Formula, Symmetry, System, Method, Result
VWRu6, P-6m2, -, PBEsol, density of states within about 0.4 eV of the Fermi level 1.151 states/eV per atom
Sr2Pt3Ga4Sn, P-4m2, "Ca substituting for Sr, 1 in 8", SCAN+rVV10, density of states within about 0.4 eV of the Fermi level 0.440 states/eV per atom
Ti7CuAl6, "P2/m, no. 10", "neutral vacant aluminum site (site 3 of 3), 28 atoms per supercell", r²SCAN, density of states within about 0.4 eV of the Fermi level 0.902 states/eV per atom
Nb4GaC3, "P63/mmc, no. 194", -, PBEsol, density of states within about 0.4 eV of the Fermi level 0.294 states/eV per atom; shear modulus (Hill average) 153.0 GPa; Young's modulus (Hill average) 377.2 GPa; elastic constant C11 448.8 GPa; elastic constant C12 139.1 GPa; elastic constant C13 147.9 GPa